With HSE06-D3(BJ)//r2SCAN+rVV10 with a ωB97M-V cluster correction, we obtain for the reaction Si-H* + SnCl4 → Si-Cl* + SnHCl3 on (110) face of silicon in which every outermost atom carries one hydrogen atom (1.25 nm² surface unit cell) (remark: not checked against measurements) an adsorbed-product state energy with respect to the isolated reactants of -0.64 eV, an energy of the separated products relative to the separated reactants of -0.26 eV and a ΔE$_{des}$ (gaseous product) of 0.38 eV.
With BEEF-vdW on rev-vdW-DF2 geometries, we obtain for an ordered monolayer of the thiol C18H38S (R-SH → RS* + H*, R = octadecyl, H* on a surface anion) on bare wurtzite ZnO(10-10) (4.47 molecules per nm², 3 per cell) (remark: not checked against measurements) an energy change per molecule on reaction of the gas with the uncoated surface (negative if energy is released) of -2.56 eV.
With LC-ωPBE-D3(BJ)/SMD//B3LYP-D4, we obtain for aqueous-phase Si–N bond cleavage by H2O in the silicon nitride model cluster Si(OH)3-NHSi(OH)3 (model with 3 extra explicit waters, reacting associatively in pure water) (remark: this method missed its lab check; ωB97M-V's Si-N barriers are far below those from measured etch rates) a Gibbs energy of activation at 25 °C taken as the largest increase from the reactants or any preceding minimum of 69.8 kJ mol⁻¹ and a log10 of the reaction rate per bond in 1/s from the Eyring equation for pure water at 25 °C of 0.6.
With ωB97M-V//ωB97X-D3(BJ), we obtain for C$_2$F$_3$Cl → CFClCF + F (gas phase) (parent molecule: chlorotrifluoroethylene) (remark: not checked against measurements) a bond dissociation energy (BDE) at 0 K of 5.49 eV.
Calculations on the reaction SnH4(g) → SnH3* + H* (dissociative adsorption) at the two atoms of one dimer (bare Ge and bare Ge) on 2×1 reconstruction of the clean Si(001) surface (surface cell area 2.36 nm²) with r2SCAN+rVV10 yield an interatomic distance of the newly created Sn-Ge bond in the reaction product of 2.61 Å and an interatomic distance of the newly created H-Ge bond in the reaction product of 1.54 Å.
Calculations on the Mg$_\text{Ga}$ defect in β-gallia (C2/m, monoclinic) (charge 0, spin 1/2, on the Ga site with 6 O at a mean 2.00 Å, about C1 symmetry, nucleus: O with 2 Ga at 1.81 to 1.82 Å and 1 Mg at 1.98 Å, 2.86 Å from the atom with the most spin) with r2SCAN on HSE06 geometries yield a ¹⁷O quadrupole coupling constant of 4.73 MHz and a site spin magnetisation (Voronoi-cell integration) of 0.068 electrons.
Calculations on gaseous HfCl3I with PBE0-D3(BJ) yield a permanent electric dipole moment of 0.30 D, an ε$_{HOMO}$ of -8.40 eV, a calculated frontier orbital energy gap of 6.15 eV, a zero-point vibrational energy (ZPVE) of 11.0 kJ mol⁻¹, a standard molar entropy at 298 K of 396 J/(mol K) and a harmonic IR peak position of the most intense band of 396 cm⁻¹.
Calculations on the reaction Ru(tmm)(CO)3 → Ru(tmm)(CO)2* + CO* (Ru(tmm)(CO)3 = tricarbonyl(trimethylenemethane)ruthenium) at a full inhibitor layer of pyridine (bound by pyridine → C5H4N* + ½ H2; 4.5 per nm²), less one molecule per cell, on bare TiN(100) (1.78 nm² cell) with r2SCAN+rVV10 yield a Ru–C distance of the forming or breaking bond in the activated complex of 2.82 Å and a C–Ti distance of the forming or breaking bond in the activated complex of 3.59 Å.
With RPBE on r2SCAN geometries, we obtain for interstitial Ti in amorphous Ta$_{50}$Si$_{20}$N$_{30}$ (relaxed from the largest voids, site-averaged) (remark: not checked against measurements; a learned potential made the glass) a solution energy relative to bulk Ti of -0.97 eV.
With CCSD(T)//ωB97X-D3(BJ), we obtain for H⁻ formation from gaseous CH$_2$FCH=CH$_2$ by electron-induced ion-pair dissociation, leaving CHFCHCH$_2$⁺ (parent molecule: 3-fluoropropene) (remark: not checked against measurements) a 0 K thermochemical limit for the reaction of 10.75 eV.
Calculations on a Xe atom (no bond to the surface) of reacted XeF2 (split into Xe (with no bond to the surface) and 2 × F (on Al)) on OH-terminated amorphous Al$_2$O$_3$ (7.2 OH nm⁻²) (adsorbed at a surface density of 0.90 × 10¹⁴ per cm²) with PBEsol ΔSCF on r2SCAN+rVV10 geometries (remark: its lab check passed, but had no case like this; one small patch, and a learned potential made the glass; the surface is metastable, as it has a lower form; other products may be lower) yield a Xe 3d5/2 binding energy (referenced to the vacuum level of the adsorbate-free surface, calibrated to one measured line) of 675.63 eV.
With r2SCAN-D4/SMD//B3LYP-D4, we obtain for Si–O bond cleavage in Si(OSiH$_3$)$_2$Cl-OSiH$_3$ (a cluster model of SiO$_2$) by HF together with H$_3$O⁺ in aqueous solution (3 extra explicit H2O, [preassociated etchant] = 1 M, associative mechanism) (remark: this method missed its lab check) a Gibbs energy of activation at 25 °C taken as the largest increase from the reactants or any preceding minimum of 72.5 kJ mol⁻¹ and a log₁₀(k$_{TST}$/s⁻¹) per bond (25 °C, [preassociated etchant] = 1 M) of 0.1.
Calculations on N on O's site next to interstitial H in rutile SnO2 (P42/mnm) (charge +1, spin 1/2, about Cs symmetry, nucleus: Sn with 5 O at 2.02 to 2.24 Å and 1 N at 2.10 Å, 2.1 Å from the atom with the most spin, mean of 2 alike) with r2SCAN on HSE06 geometries (remark: a lower, rearranged state exists; the isotropic part lacks core polarization) yield an isotropic ¹¹⁹Sn hyperfine coupling constant A$_{iso}$ of 432 MHz and an anisotropic ¹¹⁹Sn hyperfine coupling constant b (A∥ = a + 2b) of 10.9 MHz.
With r2SCAN-D4//ωB97X-D3(BJ), we obtain for gaseous AsS2 (name: arsenic disulfide) (remark: not checked against measurements) an IP_vert of 9.29 eV, an adiabatic IP (cation undergoes rearrangement) of 8.13 eV, an EA (vertical) of 2.76 eV, an adiabatic electron affinity (EA_a) of 3.14 eV and a vertical electron detachment energy of the anion of 3.26 eV.
Calculations on the gas-phase reaction LaPh3 → LaPh2 + Ph with a collision-limit estimate on r2SCAN-D4//PBE0-D3(BJ) (remark: not checked against measurements) yield a log10 k$_∞$ (s⁻¹), upper bound, 200 °C of -14.3, a log10 k$_∞$ (s⁻¹), upper bound, 300 °C of -8.5 and a log10 k$_∞$ (s⁻¹), upper bound, 400 °C of -4.4.
Calculations on a Zn atom (neighbours O at 1.93, 1.98, 2.07 and 2.14 Å; nearest metal Ga at 3.06 Å; 2.06 Å from the defect) at an O vacancy (charge +2; the missing O was bonded to 1 Ga and 3 Zn; nearest metals Zn at 2.1 Å, Zn at 2.1 Å, Ga at 2.1 Å, Zn at 2.3 Å and Ga at 3.1 Å) in amorphous-phase InGaZnO$_4$ with LAK on r2SCAN geometries (remark: such values missed their lab check; a learned potential made the glass) yield a C_Q (e²qQ/h) of ⁶⁷Zn of -14.9 MHz and an electric-field-gradient (EFG) asymmetry η of 0.85.